Computed values

Task: estimate the PET-OMat-S (machine-learned potential) result for InAgSeS (Pm).
Answer: shear modulus (Hill average) 12.14 GPa, Young's modulus (Hill average) 33.15 GPa, highest zone-centre vibration of the computed cell 319.6 cm⁻¹, energy of mixing from AgInS2 and AgInSe2 in the Pmn21 structure 3.392 meV/atom, Poisson's ratio (Hill average) 0.365 and longitudinal speed of sound in a polycrystal 3.361 km/s

Q: What does SevenNet-0 (machine-learned potential) give for Zr2TiCu (P4/mmm) (remark: doubtful: it relaxed to a cell whose proportions differ from the given one's by over 8%)?
A: The shear modulus (Hill average) is 20.00 GPa, the Young's modulus (Hill average) is 56.69 GPa, the elastic constant C11 is 133.5 GPa, the elastic constant C12 is 109.5 GPa, the elastic constant C13 is 103.8 GPa and the elastic constant C33 is 127.3 GPa.

Q: What does PBEsol give for K3Nb2BiO9 (P-3m1)?
A: The shear modulus (Hill average) is 104.8 GPa, the Young's modulus (Hill average) is 258.5 GPa, the elastic constant C11 is 294.4 GPa, the elastic constant C12 is 84.80 GPa and the elastic constant C13 is 106.9 GPa.

Task: estimate the PET-OMat-S (machine-learned potential) result for AlGaSTe₂ (Cc).
Answer: shear modulus (Hill average) 15.60 GPa, Young's modulus (Hill average) 37.64 GPa, highest zone-centre vibration of the computed cell 447.2 cm⁻¹, Poisson's ratio (Hill average) 0.206, longitudinal speed of sound in a polycrystal 3.162 km/s and transverse speed of sound in a polycrystal 1.924 km/s

Task: estimate the PET-MAD-S 1.6+D3(BJ) (machine-learned potential) result for LaRb₂CsI₆ (R3).
Answer: shear modulus (Hill average) 2.19 GPa, Young's modulus (Hill average) 6.12 GPa, elastic constant C11 13.86 GPa, elastic constant C12 10.42 GPa, elastic constant C13 7.36 GPa and elastic constant C33 11.66 GPa

Task: estimate the PBEsol result for SnSiO₄ (Cmmm).
Answer: shear modulus (Hill average) 128.6 GPa, Young's modulus (Hill average) 327.8 GPa, Poisson's ratio (Hill average) 0.275, longitudinal speed of sound in a polycrystal 8.397 km/s and transverse speed of sound in a polycrystal 4.679 km/s

Q: What does PET-OMat-S (machine-learned potential) give for Ta2NbRh9 (P-3m1)?
A: The shear modulus (Hill average) is 144.9 GPa, the Young's modulus (Hill average) is 364.1 GPa, the elastic constant C11 is 466.3 GPa, the elastic constant C12 is 154.2 GPa, the elastic constant C13 is 127.3 GPa and the elastic constant C33 is 493.6 GPa.

Task: estimate the PET-OMAD-S+D3(BJ) (machine-learned potential) result for W₂Se₃Te (P-6m2).
Answer: shear modulus (Hill average) 49.13 GPa, Young's modulus (Hill average) 120.1 GPa, elastic constant C11 196.6 GPa, elastic constant C12 49.05 GPa, elastic constant C13 25.26 GPa and elastic constant C33 98.65 GPa

Q: What does PET-OMAD-S (machine-learned potential) give for Rh₄ScMg (F-43m)?
A: The shear modulus (Hill average) is 81.98 GPa, the Young's modulus (Hill average) is 214.0 GPa, the elastic constant C11 is 263.0 GPa, the elastic constant C12 is 143.2 GPa, the elastic constant C44 is 101.2 GPa and the Poisson's ratio (Hill average) is 0.305.

Q: What does HSE12s give for Cu₂MgBaP₂ (P-3m1)?
A: The shear modulus (Hill average) is 39.50 GPa, the Young's modulus (Hill average) is 100.5 GPa, the elastic constant C11 is 160.2 GPa, the elastic constant C12 is 44.71 GPa, the elastic constant C13 is 39.76 GPa and the elastic constant C33 is 107.4 GPa.

Q: What does PBEsol give for ZnGa6SiN8 (P-42m)?
A: The shear modulus (Hill average) is 105.7 GPa, the Young's modulus (Hill average) is 267.9 GPa, the elastic constant C11 is 279.8 GPa, the elastic constant C12 is 150.0 GPa and the elastic constant C13 is 149.9 GPa.

Task: estimate the PET-MAD-S 1.6 (machine-learned potential) result for MgAsPN₄ (Cc).
Answer: shear modulus (Hill average) 61.14 GPa, Young's modulus (Hill average) 151.9 GPa, Poisson's ratio (Hill average) 0.242, longitudinal speed of sound in a polycrystal 7.121 km/s, transverse speed of sound in a polycrystal 4.152 km/s and elastic Debye temperature 591.5 K

Task: estimate the PET-MAD-S 1.6+D3(BJ) (machine-learned potential) result for Zn₃Si₂GeP₆ (C2).
Answer: shear modulus (Hill average) 51.22 GPa, Young's modulus (Hill average) 127.6 GPa, highest zone-centre vibration of the computed cell 475.5 cm⁻¹, energy of mixing from ZnGeP2 and ZnSiP2 in the P-4m2 structure -0.941 meV/atom, Poisson's ratio (Hill average) 0.245 and longitudinal speed of sound in a polycrystal 6.377 km/s

Task: estimate the MACE-MPA-0 (machine-learned potential) result for Ni₄Pt₂PdCoGe₂Si₂ (I4mm).
Answer: shear modulus (Hill average) 36.33 GPa, Young's modulus (Hill average) 101.9 GPa, highest zone-centre vibration of the computed cell 399.0 cm⁻¹, energy of mixing from PdPtNi2GeSi and CoPtNi2GeSi in the P4mm structure 5.394 meV/atom, Poisson's ratio (Hill average) 0.402 and longitudinal speed of sound in a polycrystal 4.576 km/s

Q: What does LDA give for BaGeF₆ (Fm-3m)?
A: The shear modulus (Hill average) is 17.04 GPa, the Young's modulus (Hill average) is 46.66 GPa, the elastic constant C11 is 159.9 GPa, the elastic constant C12 is 9.26 GPa and the elastic constant C44 is 1.76 GPa.

Task: estimate the PBEsol result for Sn₃TeSeI₂ (Cm).
Answer: shear modulus (Hill average) 10.36 GPa, Young's modulus (Hill average) 26.30 GPa, highest zone-centre vibration of the computed cell 148.5 cm⁻¹, energy of mixing from Sn3Se2I2 and Sn3Te2I2 in the C2/m structure 1.926 meV/atom, Poisson's ratio (Hill average) 0.270 and longitudinal speed of sound in a polycrystal 2.421 km/s

Q: What does PET-OMat-S (machine-learned potential) give for TiRuIrAl (F-43m)?
A: The shear modulus (Hill average) is 121.0 GPa, the Young's modulus (Hill average) is 306.0 GPa, the elastic constant C11 is 388.3 GPa, the elastic constant C12 is 130.2 GPa, the elastic constant C44 is 116.0 GPa and the Poisson's ratio (Hill average) is 0.264.

Task: estimate the MACE-MPA-0 (machine-learned potential) result for PdZr₆Sb (Pm-3).
Answer: shear modulus (Hill average) 41.00 GPa, Young's modulus (Hill average) 108.7 GPa, elastic constant C11 177.0 GPa, elastic constant C12 67.54 GPa, elastic constant C44 33.73 GPa and Poisson's ratio (Hill average) 0.326

Task: estimate the PET-OMat-S (machine-learned potential) result for Ag₄PdSr (P-6m2).
Answer: shear modulus (Hill average) 28.51 GPa, Young's modulus (Hill average) 75.18 GPa, elastic constant C11 100.7 GPa, elastic constant C12 47.72 GPa, elastic constant C13 49.50 GPa and elastic constant C33 131.6 GPa

Q: What does MACE-MPA-0 (machine-learned potential) give for ScAgO (P4/nmm)?
A: The shear modulus (Hill average) is 27.20 GPa, the Young's modulus (Hill average) is 69.75 GPa, the elastic constant C11 is 98.70 GPa, the elastic constant C12 is 62.19 GPa, the elastic constant C13 is 35.61 GPa and the elastic constant C33 is 54.93 GPa.

Q: What does PBEsol give for PdKCsSi₂ (P-6m2)?
A: The shear modulus (Hill average) is 8.66 GPa, the Young's modulus (Hill average) is 22.74 GPa and the Poisson's ratio (Hill average) is 0.313.

Task: estimate the PET-MAD-S 1.6+D3(BJ) (machine-learned potential) result for SbSe2S3F (P1).
Answer: shear modulus (Hill average) 8.67 GPa, Young's modulus (Hill average) 21.50 GPa and Poisson's ratio (Hill average) 0.240

Task: estimate the PET-OMAD-S (machine-learned potential) result for MoWTa₂ (P4/mmm).
Answer: shear modulus (Hill average) 56.95 GPa, Young's modulus (Hill average) 157.5 GPa, elastic constant C11 312.7 GPa, elastic constant C12 179.6 GPa, elastic constant C13 179.0 GPa and elastic constant C33 316.0 GPa

Q: What does PBEsol give for IrLiCs₂Br₆ (P-3m1)?
A: The shear modulus (Hill average) is 5.54 GPa, the Young's modulus (Hill average) is 14.27 GPa, the elastic constant C11 is 25.98 GPa, the elastic constant C12 is 7.93 GPa and the elastic constant C13 is 2.80 GPa.